crystal; space group; method; mean atomic volume [Å³/atom]
monoclinic potassium tantalum molybdenum oxide (KTaMoO6); #9; HSE06 hybrid DFT; 16.2
Ag24CAs7HS31; Cm; r²SCANh; 22.4
monoclinic calcium lanthanum thorium carbide (CaLa6ThC10); #10; DFT (PBEsol); 18.6
cubic strontium lanthanum aluminum oxide (SrLa3Al4O12); #229; r2SCAN meta-GGA; 10.9
monoclinic Hf5In12Sc13CsSe36; #10; r²SCAN+rVV10; 27.5
CaCuSbS3; Pmn21; r²SCAN+rVV10; 21.5
Ag2S2O7; C2/c; r²SCAN+rVV10; 12.4
Ca2CuSbTe; P63/mmc; r²SCAN+rVV10; 26.5
tetragonal chromium titanium nitride (CrTi2N3); #129; r2SCAN meta-GGA; 9.3
monoclinic CdLa2AsP3; #4; r2SCAN meta-GGA; 24.5
triclinic Mo6Y11Ba18SbO54; #2; r2SCAN meta-GGA; 15.2
ScTi15O32; I-4m2; r2SCAN meta-GGA; 11.5